First-principles data

PtIn6Ge2O9 (Fm-3m, cubic), H_i center, in the growth that favours it most | r2SCAN with HSE06 band edges | formation energy with Fermi level in mid gap: 1.32 eV
AlN (P4_2/mnm, tetragonal), O_N center, in the growth that favours it most | r2SCAN with HSE06 band edges (remark: further charges may be stable) | formation energy with Fermi level in mid gap: -0.17 eV